First-principles data

Experimentally, AlN (P63mc) has a band gap of 6.2 eV (adamantine, 300 K). We ran GW (G0W0 from PBE) on w-AlN and found that its calculated smallest direct gap is 6.113 eV.